First-principles data

| Crystal | System | Theory | Remark | Result |
|---|---|---|---|---|
| dissociation of adsorbed CHCCHC into 2 adsorbed CHC on Ru(10-15) | - | harmonic transition-state theory on rev-vdW-DF2 | this method missed its lab check on barriers | decadic logarithm of the forward rate coefficient in s⁻¹ at 200 °C 4.2; decadic logarithm of the forward rate coefficient in s⁻¹ at 300 °C 5.8; decadic logarithm of the forward rate coefficient in s⁻¹ at 400 °C 7.0; log10 of the reverse rate coefficient in s⁻¹ per surface site at 300 °C, for unit coverages of the reacting species -4.5 |
| AlH2F* → AlHF* + H* on Mo(110) | - | harmonic transition-state theory on RPBE//rev-vdW-DF2 | - | decadic logarithm of the forward rate coefficient in s⁻¹ at 200 °C 12.6; decadic logarithm of the forward rate coefficient in s⁻¹ at 300 °C 12.6; decadic logarithm of the forward rate coefficient in s⁻¹ at 400 °C 12.7; log10 of the reverse rate coefficient in s⁻¹ per surface site at 300 °C, for unit coverages of the reacting species 11.3; base-10 logarithm of the reactive sticking coefficient at 300 °C 0.0 |
| reaction Rh(Me-amd)(CO)2* + O* → Rh(CO)2* + CH3NC(CH3)(O)NCH3* on Rh(111) | Me-amd: N,N'-dimethylacetamidinate | harmonic transition-state theory on rev-vdW-DF2 | this method missed its lab check on barriers; only an estimate, as no saddle converged | log10 of the forward rate coefficient in s⁻¹ per surface site at 200 °C, for unit coverages of the reactants -6.9; log10 of the forward rate coefficient in s⁻¹ per surface site at 300 °C, for unit coverages of the reactants -3.6; log10 of the forward rate coefficient in s⁻¹ per surface site at 400 °C, for unit coverages of the reactants -1.2; log10 of the reverse rate coefficient in s⁻¹ per surface site at 300 °C, for unit coverages of the reacting species 5.8 |